First-principles data

Formula, Theory, Remark, Result
amorphous ZrO2 on SiGe3, DFT (r2SCAN), a learned potential made the glass; this method failed its lab check, gate insulator density ρ_ins 5.262 g cm⁻³; optical dielectric constant of the insulator 4.525
Sn(100) on ZnGa2O4(001) (spinel structure), r²SCAN+rVV10, this method failed a lab check: a work of adhesion's change between two substrates, work of separation 0.73 J m⁻²; W_ad (capped at 2γ_metal) 0.73 J m⁻²; Young contact angle θ_Y 77 deg
ThIr₅(0001) [P6/mmm]/TaB₂(0001) [P6/mmm], r²SCAN+rVV10, -, work of separation 6.49 J m⁻²; shortest interatomic distance across the interface 2.62 Å; Φ(ThIr₅) − Φ(TaB₂) 0.51 eV
ZrS₃ monolayer on a TiC(100) electrode, r²SCAN+rVV10, -, unrelaxed work of adhesion 0.460 J m⁻²; equilibrium interlayer distance d_eq 3.111 Å; WF of the contact 4.633 eV; vacuum level (VL) shift due to the added sheet 0.106 eV
ZrPtGe(001) [Pnma]/BaMoO₃(100) [Pm-3m], r²SCAN+rVV10, -, work of separation 2.20 J m⁻²; shortest interatomic distance across the interface 2.09 Å; Φ(ZrPtGe) − Φ(BaMoO₃) 0.78 eV
Pnma BiCuS2(001) on Pnma InSbS3(001), r²SCAN+rVV10, -, work of separation 0.24 J m⁻²; shortest interatomic distance across the interface 2.45 Å; interfacial dipole 0.15 eV
K₂Te(111) [Fm-3m] with an InSbS₃(001) [Pnma] overlayer, r²SCAN+rVV10 with HSE06 band edges, -, valence-band offset (InSbS₃ minus K₂Te) -1.78 eV; conduction-band offset (InSbS₃ minus K₂Te) -2.41 eV
Hg₀.₄₃₇₅Mg₀.₅₆₂₅S₀.₁₈₇₅Se₀.₈₁₂₅/Cd₀.₁₈₇₅Zn₀.₈₁₂₅Te heterojunction grown on GaSb(110), HSE06 with spin–orbit coupling, -, conduction-band offset (Cd0.1875Zn0.8125Te minus Hg0.4375Mg0.5625S0.1875Se0.8125) 1.248 eV; valence-band offset (Hg0.4375Mg0.5625S0.1875Se0.8125 minus Cd0.1875Zn0.8125Te) -0.921 eV; calculated E_g(Hg₀.₄₃₇₅Mg₀.₅₆₂₅S₀.₁₈₇₅Se₀.₈₁₂₅) 1.474 eV; calculated E_g(Cd0.1875Zn0.8125Te) 1.801 eV
interface between Mo(110) and berlinite-type GaPO₄(01−12), r²SCAN+rVV10, -, interlayer distance at the interface 1.31 Å
crystalline Ti3VC4 on amorphous ZrO2, DFT (r2SCAN), a learned potential made the glass; this method failed its lab check, "effective gate work function φ_m,eff 4.576 eV"
CuAlO₂(01-12) [R-3m] with a Nd₂O₂Se(0001) [P-3m1] overlayer, r²SCAN+rVV10 with HSE06 band edges, 4f levels left out, valence-band offset (Nd₂O₂Se minus CuAlO₂) 0.10 eV; conduction-band offset (Nd₂O₂Se minus CuAlO₂) -0.41 eV
amorphous Ti₀.₆Ta₀.₄O₂.₂/Si, DFT (r2SCAN), a learned potential made the glass; this method failed its lab check, gate insulator density ρ_ins 5.056 g cm⁻³; optical dielectric constant of the insulator 4.392